AgLi₅O₃ [No. 12] by r2SCAN -> ρ_calc 3.61 g cm⁻³, decomposition energy ΔEd (compound minus competing phases) 35 meV per atom, atomisation energy per atom 3.80 eV/atom
AgBa₂Ge [No. 38] by r2SCAN -> ρ_calc 5.42 g cm⁻³, atomisation energy per atom 3.14 eV/atom, DOS at EF 0.664 per eV per atom
HKSSi [No. 12] by r2SCAN+rVV10 -> ρ_calc 2.05 g cm⁻³, atomisation energy per atom 3.55 eV/atom
GeO₆Si₂ [No. 5] by r2SCAN -> ρ_calc 3.21 g cm⁻³, decomposition energy ΔEd (compound minus competing phases) 29 meV per atom, atomisation energy per atom 5.95 eV/atom
Ir₂LaSn₂ [No. 129] by PBE -> ρ_calc 11.32 g cm⁻³, decomposition energy ΔEd (compound minus competing phases) 16 meV per atom, atomisation energy per atom 5.63 eV/atom, DOS at EF 0.58 per eV per atom
Cl₂F₂Th [No. 166] by r2SCAN+rVV10 -> ρ_calc 4.56 g cm⁻³, atomisation energy per atom 5.54 eV/atom
RbAcTiO4 [P212121] by r2SCAN -> ρ_calc 6.00 g cm⁻³, decomposition energy ΔEd (compound minus competing phases) -15 meV per atom, atomisation energy per atom 6.13 eV/atom
Al₄SmSr [No. 216] by r2SCAN -> ρ_calc 4.37 g cm⁻³, decomposition energy ΔEd (compound minus competing phases) 34 meV per atom, DOS at EF 0.45 per eV per atom